Simulation summary

| formula | system | functional | length of its Si-Si bond to the surface (before the kick) [Å] | mean d_Si-Cl within the group before the kick [Å] | pre-kick Si-H bond length in the group [Å] | total Bader charge of the group before recoil [e] |
|---|---|---|---|---|---|---|
| H-terminated Si(110) (one H per surface Si) after addition of 4.8 HCl per nm² | recoil ejection of SiHCl2 from the surface, SiHCl$_2$ group with 1 Si–Si back-bond and its Si at 1.91 Å below the outermost atom, launched as a whole along the outward normal, 1.25 nm² surface cell, T = 0 K | r2SCAN meta-GGA | 2.33 | 2.05 | 1.47 | -0.19 |